Computed values

rev-vdW-DF2 run on Si(001)-(2×1):H surface (termination intact outside the sites involved), band of the antisymmetric stretch of H bonded to two Si (one mode per cell) at the reacting site after the step Cl* + H* → HCl(g) (with both atoms from the first of two neighbouring top atoms that aren't dimerised (SiH-Cl and SiH-H); each site atom also has an outer H), lateral cell size 2.4 nm² (remark: not checked against measurements; the product may have lower forms) finished: infrared band strength per cell for out-of-plane polarisation = 5.1 km/mol
r2SCAN+rVV10 run on amorphous SiO2 with 4.1 OH per nm², band of the umbrella of CH3 bonded to Si (mixed with the rock of CH3 bonded to N; 2 modes per cell) at the reacting site before the step O-H* + O-SiMe2(NMe2)* → (O)2SiMe2* + HNMe2 (earlier: SiMe2(NMe2)2 binds at O-H and loses NMe2 as HNMe2), 1.5 nm² cell (remark: not checked against measurements; one small patch, and a learned potential made the glass) finished: infrared band strength per cell for out-of-plane polarisation = 27 km/mol